crystal & case & theory & remark & excess surface energy [J m-2] \\
\hline
the (001) surface of rutile (P42/mnm) GeO2 & with water at a chemical potential of -1.0 eV from a free molecule's energy at 0 K, lowest termination found & r2SCAN+rVV10 & this method missed its lab check & 1.22 \\